First-principles data

Compound & Space group & System & expt. & Method & Remark & Result \\
\hline
CaV2O5 & Pmmn & - & - & r2SCAN meta-GGA & - & maximum local magnetic moment 0.69 μB; volume magnetization μ_0M 0.00 T; energy of the lowest non-ferromagnetic order relative to the ferromagnetic state -19 meV per magnetic atom \\
orthorhombic GaI & Cmcm, no. 63 & - & - & HSE06+D3 & - & net magnetization 0.00 μB per atom \\
cubic AlCo28 & I-43m, no. 217 & - & - & r2SCAN meta-GGA & - & formation energy 0.01 eV per atom \\
InAl2As3 & Cmc21 & Si on Al's site & - & r²SCAN+rVV10, against HSE06's band edges & - & defect donor level below the conduction band edge 0.14 eV; acceptor CTL w.r.t. VBM 1.95 eV; distance of the deepest charge transition level from the closer band edge 0.14 eV \\
cubic Sn2Ti6B & Fm-3m, no. 225 & - & - & r2SCAN meta-GGA & - & formation energy -0.43 eV per atom \\
MgSO4 & Pnma & - & - & DD-RSH-CAM & - & calculated band gap 10.85 eV \\
triclinic CaFe4As2O24S4 & P1, no. 1 & - & - & r²SCAN+rVV10 & - & formation energy -1.65 eV per atom \\
InSi4S & R-3m & - & - & optB86b-vdW & - & formation energy -0.17 eV per atom \\
Li2CaMo6Se8 & P1 & - & - & r2SCAN meta-GGA & - & formation energy -0.94 eV per atom \\
orthorhombic MnCo2Ge & Cmcm, no. 63 & no spin & - & r2SCAN meta-GGA & - & crystallographic density D_x 9.34 g/cm3; atomisation energy per atom 3.83 eV per atom; DOS(E_F) 1.735 per eV per atom \\
monoclinic Cu15AgGd16O48 & C2/m, no. 12 & - & - & HSE06 hybrid DFT & the magnetic order is undecided & net magnetization 0.00 μB per atom \\
hexagonal Pt3B & P6322, no. 182 & - & - & r2SCAN meta-GGA & - & net magnetization 0.00 μB per atom \\
rhombohedral ordered K1.75Na0.25Sn2O3 & R3, no. 146 & (11-20) facet & - & r2SCAN meta-GGA & - & γ_surf 0.53 J m⁻² \\
orthorhombic Sc2BaSe4 & Pmmn, no. 59 & - & - & r2SCAN meta-GGA & - & calculated smallest valence-to-conduction band separation at the same k-point 1.50 eV \\
orthorhombic Al2YLaO6 & Pmc21, no. 26 & (211) facet & - & r2SCAN meta-GGA & - & γ_surf 1.55 J m⁻² \\
triclinic In2Ca9O12 & P1, no. 1 & - & - & r2SCAN meta-GGA & - & formation energy -2.88 eV per atom \\
hexagonal GaFe9Ge2 & P63/mmc, no. 194 & - & - & r2SCAN meta-GGA & - & volume 12.2 Å³/atom \\
KLuO2 & R-3m & (0001) surface & - & r2SCAN meta-GGA & - & γ_surf 0.82 J m⁻² \\
Ca3Sn2As2Se2 & P-3m1 & - & - & r2SCAN meta-GGA & - & crystallographic density D_x 4.67 g/cm3; E_hull (compound itself excluded from the hull) 1 meV/atom; atomisation energy per atom 3.99 eV per atom \\
triclinic Mo8OsMg23O48 & P1, no. 1 & - & - & HSE06 hybrid DFT & - & formation energy -2.38 eV per atom \\
trigonal Zr9Cs4N12 & P-3m1, no. 164 & - & - & r²SCAN+rVV10 & - & volume 25.0 Å³/atom \\
orthorhombic AlBeAgTe3 & C2221, no. 20 & carriers: holes & - & HSE06 with spin-orbit coupling where it matters, at 300 K & - & valence-band DOS effective mass m_d* from HSE06 0.40 m_0 \\
Mg5InAl9Te20 & I-4 & (211) surface & - & r²SCAN+rVV10 & - & γ_surf 0.51 J m⁻² \\
orthorhombic Ta3TiLiN5 & Pmm2, no. 25 & - & - & r2SCAN meta-GGA & - & minimum plasma energy ħω_p over all directions 2.01 eV; intraband plasma frequency maximised over crystal directions 2.95 eV; a-axis plasma energy ħω_p 2.83 eV; ω_p,b 2.01 eV; Drude plasma frequency for E ∥ c 2.95 eV; rms electron velocity at the Fermi level 3.31 10⁵ m/s \\
monoclinic Nb2O5 & C2/c, no. 15 & - & Nb2O5 (phase not stated): formation enthalpy -1940 kJ/mol (298 K) & HSE06 hybrid DFT & - & formation energy -2.75 eV per atom \\
tetragonal Ti15PbO32 & P-4m2, no. 115 & - & - & r2SCAN meta-GGA & - & crystallographic density D_x 4.25 g/cm3; E_hull (compound itself excluded from the hull) 20 meV/atom; atomisation energy per atom 6.58 eV per atom \\
monoclinic W11TaTi8N20 & Pm, no. 6 & V_{N}^0 center, N-rich & - & r2SCAN meta-GGA & - & defect formation energy 2.51 eV \\
hexagonal PaBaN2 & P63/mmc, no. 194 & - & - & r²SCAN+rVV10 & - & crystallographic density D_x 9.06 g/cm3; E_hull (compound itself excluded from the hull) 15 meV/atom; atomisation energy per atom 6.17 eV per atom; DOS(E_F) 0.60 per eV per atom \\
trigonal Zr8C7O2 & P-3m1, no. 164 & - & - & r2SCAN meta-GGA & - & volume 12.8 Å³/atom \\
monoclinic Al2BaAs2 & P21/c, no. 14 & carriers: holes & - & HSE06 with spin-orbit coupling where it matters, at 300 K & - & valence-band DOS effective mass m_d* from HSE06 1.63 m_0 \\
cubic Ti3Mg2O8 & P4332, no. 212 & - & - & r2SCAN meta-GGA & - & crystallographic density D_x 3.56 g/cm3; E_hull (compound itself excluded from the hull) 39 meV/atom; atomisation energy per atom 6.32 eV per atom \\
Mn3N4 & Pnma & - & - & r2SCAN meta-GGA & - & bulk modulus K 196 GPa \\